First-principles data

HSE06 (partly with r2SCAN force constants) + T-matrix and Boltzmann transport predicts that Fe on Si's site in 3C-SiC (F-43m) (charge +1, 1 unpaired electron, no free-carrier scattering, 1e20 defects/cm³) (remark: the same calculation in r2SCAN missed its lab check on dopants that give free carriers; the defect's scattering is probably a little low; leaves out scattering by the defect's spin or reorientation; may not be converged in the phonon mesh; from a small supercell, whose images affect the defect strongly) has a phonon thermal conductivity at 300 K with mean free paths limited to 20 nm by boundary scattering of 30.4 W/(m K), a phonon thermal conductivity at 300 K with mean free paths limited to 100 nm by boundary scattering of 67.3 W/(m K) and a phonon thermal conductivity at 300 K with mean free paths limited to 1000 nm by boundary scattering of 125 W/(m K).